Computed values

Q: What does r²SCAN + spin-orbit coupling give for n-type carriers in monoclinic GeP (remark: The undoped crystal's own electrons and holes change the coefficient by 10 μV/K or more up to 10¹⁹ per cm³ at 900 K, and the second set's often at heavier doping and lower temperature too. Those values hang on the gap, and on giving electrons and holes the same relaxation time. r2SCAN usually makes a gap too narrow. HSE06 gives these bands a gap of 1.10 eV)?
A: The S at carrier concentration 1e+18 cm⁻³ and T = 900 K is -211 μV/K, the S at carrier concentration 1e+19 cm⁻³ and T = 900 K is -486 μV/K, the S at carrier concentration 1e+20 cm⁻³ and T = 900 K is -318 μV/K and the S at carrier concentration 1e+21 cm⁻³ and T = 900 K is -157 μV/K.

Task: estimate the HSE06 + spin-orbit coupling result for p-type conduction in CdZnSe2 in No. 31.
Answer: S at carrier concentration 1e+18 cm⁻³ and T = 900 K 642 μV/K, S at carrier concentration 1e+19 cm⁻³ and T = 900 K 445 μV/K, S at carrier concentration 1e+20 cm⁻³ and T = 900 K 258 μV/K and S at carrier concentration 1e+21 cm⁻³ and T = 900 K 111 μV/K

Q: What does r²SCAN + spin-orbit coupling give for holes in SnGeTe2 in Pm (remark: The undoped crystal's own electrons and holes change the coefficient by 10 μV/K or more up to 10¹⁸ per cm³ at 300 K, up to 10¹⁹ at 600 K and up to 10¹⁹ at 900 K, and the second set's often at heavier doping and lower temperature too. Those values hang on the gap, and on giving electrons and holes the same relaxation time. r2SCAN usually makes a gap too narrow. HSE06 gives these bands a gap of 0.16 eV)?
A: The S at carrier concentration 1e+19 cm⁻³ and T = 900 K is 169 μV/K, the S at carrier concentration 1e+20 cm⁻³ and T = 900 K is 223 μV/K and the S at carrier concentration 1e+21 cm⁻³ and T = 900 K is 89 μV/K.

Task: estimate the r²SCAN + spin-orbit coupling result for n-type carriers in luzonite-type InGa3P4.
Answer: S at carrier concentration 1e+18 cm⁻³ and T = 900 K -597 μV/K, S at carrier concentration 1e+19 cm⁻³ and T = 900 K -408 μV/K, S at carrier concentration 1e+20 cm⁻³ and T = 900 K -259 μV/K and S at carrier concentration 1e+21 cm⁻³ and T = 900 K -139 μV/K

Q: What does HSE06 + spin-orbit coupling give for n-type carriers in CsCl-type CdO?
A: The S at carrier concentration 1e+18 cm⁻³ and T = 900 K is -16 μV/K, the S at carrier concentration 1e+19 cm⁻³ and T = 900 K is -19 μV/K and the S at carrier concentration 1e+20 cm⁻³ and T = 900 K is -39 μV/K.

Task: estimate the HSE06 + spin-orbit coupling result for p-type conduction in MgHgCd2S4 in No. 121.
Answer: S at carrier concentration 1e+18 cm⁻³ and T = 900 K 756 μV/K, S at carrier concentration 1e+19 cm⁻³ and T = 900 K 558 μV/K, S at carrier concentration 1e+20 cm⁻³ and T = 900 K 361 μV/K and S at carrier concentration 1e+21 cm⁻³ and T = 900 K 175 μV/K

Q: What does HSE06 + spin-orbit coupling give for n-type carriers in Na2YbCdSb2 in No. 26?
A: The S at carrier concentration 1e+18 cm⁻³ and T = 900 K is -388 μV/K, the S at carrier concentration 1e+19 cm⁻³ and T = 900 K is -413 μV/K, the S at carrier concentration 1e+20 cm⁻³ and T = 900 K is -238 μV/K and the S at carrier concentration 1e+21 cm⁻³ and T = 900 K is -101 μV/K.

Q: What does HSE06 + spin-orbit coupling give for n-type carriers in CuGePS in No. 160?
A: The S at carrier concentration 1e+18 cm⁻³ and T = 900 K is -264 μV/K, the S at carrier concentration 1e+19 cm⁻³ and T = 900 K is -402 μV/K, the S at carrier concentration 1e+20 cm⁻³ and T = 900 K is -241 μV/K and the S at carrier concentration 1e+21 cm⁻³ and T = 900 K is -101 μV/K.